DFT (r2SCAN) predicts that a Σ9 [11̄0] (552)//(1̄1̄2) asymmetrical tilt boundary in FCC Rh (remark: not checked against measurements) has a work of separation from the relaxed surface energies of the pristine crystal of 3.87 J m-2 and a work of cohesion of the perfect crystal across the grain-boundary planes of 5.18 J m-2.

DFT (r2SCAN) gives the Σ5 (430)/(100)[001] asymmetric tilt grain boundary in diamond-cubic Si (remark: not checked against measurements) a work of separation from the relaxed surface energies of the pristine crystal of 3.59 J m-2 and a work of cohesion of the perfect crystal across the grain-boundary planes of 4.03 J m-2.

DFT (r2SCAN) predicts that the Σ51 (551)[1-10] symmetric tilt grain boundary in rock-salt TaC (remark: not checked against measurements) has a work of separation from the relaxed surface energies of the pristine crystal of 5.19 J m-2 and a work of cohesion of the perfect crystal across the grain-boundary planes of 7.12 J m-2.

DFT (r2SCAN) predicts that a (213̄4) twin boundary in hcp zirconium (remark: not checked against measurements; r2SCAN puts another bulk phase lower; may depend on the cell's size; the boundary is a wide layer) has a work of separation from the relaxed surface energies of the pristine crystal of 3.11 J m-2.

DFT (r2SCAN) gives the (11-24)[1-100] symmetric tilt grain boundary in AlB2-type TiB2 (remark: not checked against measurements; a lower structure may exist) a work of separation from the relaxed surface energies of the pristine crystal of 4.49 J m-2.

DFT (r2SCAN) gives the Σ83 (119)[1-10] symmetric tilt grain boundary in rock-salt MgO (remark: not checked against measurements) a work of separation from the relaxed surface energies of the pristine crystal of 1.76 J m-2 and a work of cohesion of the perfect crystal across the grain-boundary planes of 3.82 J m-2.

DFT (r2SCAN) predicts that the Σ77 (645)[11-2] symmetric tilt grain boundary in CsCl-type NiAl (remark: not checked against measurements; a lower structure may exist; may depend on the cell's size) has a work of separation from the relaxed surface energies of the pristine crystal of 3.30 J m-2.

DFT (r2SCAN) predicts that the (33-68)[1-100] symmetric tilt grain boundary in hcp Ru (remark: not checked against measurements) has a work of separation from the relaxed surface energies of the pristine crystal of 4.92 J m-2 and a work of cohesion of the perfect crystal across the grain-boundary planes of 6.97 J m-2.

DFT (r2SCAN) predicts that the Σ25 (534)[11-2] symmetric tilt grain boundary in fcc Al (remark: not checked against measurements) has a work of separation from the relaxed surface energies of the pristine crystal of 1.46 J m-2 and a work of cohesion of the perfect crystal across the grain-boundary planes of 2.06 J m-2.

DFT (r2SCAN) gives the Σ43 (761)[-111] symmetric tilt grain boundary in bcc Ta (remark: not checked against measurements; may depend on the cell's size) a work of separation from the relaxed surface energies of the pristine crystal of 4.43 J m-2.

DFT (r2SCAN) predicts that the Σ11 (110) twist grain boundary in bcc W (remark: not checked against measurements) has a work of separation from the relaxed surface energies of the pristine crystal of 5.60 J m-2 and a work of cohesion of the perfect crystal across the grain-boundary planes of 7.05 J m-2.

DFT (r2SCAN) gives the (112̄6) twin interface in TaN (WC type) (remark: not checked against measurements) a work of separation from the relaxed surface energies of the pristine crystal of 5.02 J m-2 and a work of cohesion of the perfect crystal across the grain-boundary planes of 7.72 J m-2.

DFT (r2SCAN) predicts that the beta-Sn twin boundary with twin plane (321) (remark: not checked against measurements; r2SCAN puts another bulk phase lower; the boundary is a wide layer) has a work of separation from the relaxed surface energies of the pristine crystal of 0.76 J m-2.

DFT (r2SCAN) predicts that the Σ29 (520)[001] symmetric tilt grain boundary in fcc Au (remark: not checked against measurements; may depend on the cell's size) has a work of separation from the relaxed surface energies of the pristine crystal of 1.78 J m-2.

DFT (r2SCAN) gives the Σ21 (111) twist grain boundary in rock-salt TiN (remark: not checked against measurements) a work of separation from the relaxed surface energies of the pristine crystal of 5.34 J m-2 and a work of cohesion of the perfect crystal across the grain-boundary planes of 7.13 J m-2.

DFT (r2SCAN) gives the diamond-cubic C Σ17 (223)/[11̄0] symmetric tilt GB (remark: not checked against measurements; a lower structure may exist) a work of separation from the relaxed surface energies of the pristine crystal of 8.16 J m-2.

DFT (r2SCAN) predicts that the Σ41 (910)[001] symmetric tilt grain boundary in bcc Nb (remark: not checked against measurements; may depend on the cell's size) has a work of separation from the relaxed surface energies of the pristine crystal of 4.26 J m-2.

DFT (r2SCAN) predicts that the (415̄2) twin interface in MoP (WC type) (remark: not checked against measurements) has a work of separation from the relaxed surface energies of the pristine crystal of 2.88 J m-2 and a work of cohesion of the perfect crystal across the grain-boundary planes of 4.77 J m-2.

DFT (r2SCAN) gives the Σ67 (337)[1-10] symmetric tilt grain boundary in rock-salt HfN (remark: not checked against measurements; may depend on the cell's size) a work of separation from the relaxed surface energies of the pristine crystal of 2.86 J m-2.

DFT (r2SCAN) predicts that the Σ21[1̄11](541) symmetrical tilt grain boundary in face-centered cubic silver (remark: not checked against measurements; may depend on the cell's size) has a work of separation from the relaxed surface energies of the pristine crystal of 1.69 J m-2.

DFT (r2SCAN) gives the Σ83 (735)[11-2] symmetric tilt grain boundary in diamond-cubic Ge (remark: not checked against measurements; may depend on the cell's size) a work of separation from the relaxed surface energies of the pristine crystal of 1.57 J m-2.

DFT (r2SCAN) predicts that the Σ21 (111) twist grain boundary in fluorite CoSi2 (remark: not checked against measurements; may include another fault beside the boundary; a lower structure may exist) has a work of separation from the relaxed surface energies of the pristine crystal of 2.26 J m-2.

DFT (r2SCAN) predicts that the (21-32) twin boundary in hcp Ti (remark: not checked against measurements; r2SCAN puts another bulk phase lower; may depend on the cell's size) has a work of separation from the relaxed surface energies of the pristine crystal of 3.43 J m-2.

DFT (r2SCAN) gives the (325̄2) twin grain boundary in WC-structured WC (remark: not checked against measurements) a work of separation from the relaxed surface energies of the pristine crystal of 5.17 J m-2 and a work of cohesion of the perfect crystal across the grain-boundary planes of 8.83 J m-2.